[PET-MAD-S 1.6 (machine-learned potential)] Ta2NbB4 (P1): enthalpy of mixing ΔH_mix from the Immm end members Ta3B4 and Nb3B4 = -2.017 meV atom⁻¹
[DFT (PBEsol)] KNa2P, (110) surface slab, slab thickness of about 8 Å, surface indexed in the ordered cell: unit-cell parameter a = 5.061 Å, cell length b = 7.157 Å, mean nearest-neighbour (NN) spacing = 2.973 Å, thickness between the outermost atoms = 5.507 Å
[DFT-LDA] Zr2PdSb3 (P-4m2), neutral antisite Zr on the Sb sublattice (Zr(Sb)) (5-fold site), supercell size: 24 atoms, reference: pure elements (remark: doubtful: it includes the strain energy of another functional's geometry): defect formation enthalpy ΔHf = 2.17 eV
[HSE06 hybrid DFT] In5GaP3As3 (Pm): theoretical max. energy gap near EF = 0.800 eV, theoretical HOMO-LUMO gap = 0.800 eV
[SevenNet-0 (machine-learned potential)] Ba2LaO3 (Immm): B0 = 64 GPa
[r2SCAN meta-GGA] D019 Fe3Ge (P63/mmc), Ni substituting for Ge, 1 in 6: N(E) within ~0.4 eV of EF = 0.652 states/eV per atom, spin polarization ratio near the Fermi energy = -38.45 %, total spin magnetic moment of the cell = 43.41 μ_B, largest single-site spin moment (m_max) = 2.493 μ_B
[mBEEF] Hf3Zr3CoAlIn (P-6): N(E) within ~0.4 eV of EF = 0.968 states/eV per atom, enthalpy of mixing ΔH_mix from the P-62m end members Hf3Zr3CoIn2 and Hf3Zr3CoAl2 = -0.003 meV atom⁻¹
[DFT (PBEsol)] CaIrO3 (R-3), (0001) surface, slab thickness = 9.7 Å: surface energy = 0.58 J/m2
[vdW-DF3-opt1] Hf4Zr2TiN7 (R3m), O dopant on a N site (O(N)) (site 4 of 7), 4.76% O-doped: N(E) within ~0.4 eV of EF = 0.338 states/eV per atom
[DFT (PBEsol)] Li2BaCaP2 (P-3m1): wavenumber of the lowest-lying optical phonon at the Brillouin zone centre (negative if imaginary) = 81.40 cm⁻¹
[r2SCAN meta-GGA] SrPbGeSe4 (Ama2): mean Pb–neighbor distance (8 nearest neighbors) = 3.316 Å
[PET-MAD-S 1.6 (machine-learned potential)] half-Heusler TiRhSb (F-43m), (1 1 0) surface, slab thickness = 6.4 Å: surface energy = 1.78 J/m2
[PET-MAD-S 1.6 (machine-learned potential)] Ca2Pd6Sn (P-3m1) (remark: without LO-TO splitting): highest Γ-point phonon frequency = 239 cm⁻¹
[DFT (PBEsol)] Rh2Pd (P-3m1): N(E) within ~0.4 eV of EF = 1.554 states/eV per atom
[SOGGA11] Ca8As5S (I-4), Al dopant on an As site (Al(As)) (site 2 of 2), site fraction 1/10: energy of substitution = 1.68 eV
[r2SCAN meta-GGA] Ti4Au4AlTl3 (P-43m): B0 = 116 GPa
[DFT-LDA] ZrTe2 (R-3m): N(E) within ~0.2 eV of EF = 0.308 states/eV per atom, mean Fermi velocity ⟨vF⟩ = 4.541 10⁵ m/s
[HSE12s] Sc3BiTe2 (Immm), (0 0 1) surface, slab thickness = 6.2 Å (remark: doubtful: it includes the strain energy of another functional's geometry): surface energy = 0.70 J/m2
[HSE06 hybrid DFT] Ba4SbBr5 (C2/m), (010) surface, 4.9 Å film: mean nearest-neighbour (NN) spacing = 3.241 Å, distance between the top and bottom atomic planes of the slab = 3.832 Å, shortest interatomic distance = 3.202 Å
[DFT (PBEsol)] YRh2Bi2 (Pmmn), (010) surface, 4.7 Å film: surface energy = 0.82 J/m2
[BLYP] In5NAs4 (Imm2), Hg dopant on an In site (Hg(In)) (next to 2 N), site fraction 1/15: N(E) within ~0.4 eV of EF = 0.270 states/eV per atom
[PBEsol+DMFT] FeAsO4 (Pmn2_1), (1 0 0) surface, slab thickness = 5.8 Å (remark: not the ground state): largest lasting magnetic moment of any d shell in the paramagnetic regime = 4.717 μ_B, largest instantaneous d-shell moment m_inst = 4.744 μ_B
[r2SCAN meta-GGA] Y3ZnAl2 (P4/mmm), Ga dopant on an Al site (Ga(Al)), site fraction 1/8: N(E) within ~0.4 eV of EF = 0.520 states/eV per atom
[CAM-B3LYP] Li2CaPbCl6 (R3), Mg dopant on a Li site (Mg(Li)) (site 2 of 2), site fraction 1/8: theoretical max. energy gap near EF = 4.020 eV, theoretical HOMO-LUMO gap = 4.004 eV, total spin magnetic moment of the cell = 1 μ_B, largest single-site spin moment (m_max) = 0.382 μ_B